Simulation summary

A complex of gallium-site iron and a fluorine interstitial defect in wurtzite gallium(III) nitride (total spin moment of 3 μB in the +1 charge state and 4 μB in the 0 charge state, with a metastable structure in the +1 charge state) was studied in HSE06 (remark: the same atoms are lower as another defect; the pair isn't bound at some charges; one charge would lose its carrier to a band; from an extrapolated curve; such barriers missed their lab check, and real ones can be far lower), where its ΔEb for hole capture, q = 0 (classical, from potential energy curves along the configuration coordinate) equals 0.08 eV and its Marcus barrier for valence-band hole capture by the 0 charge state equals 0.09 eV.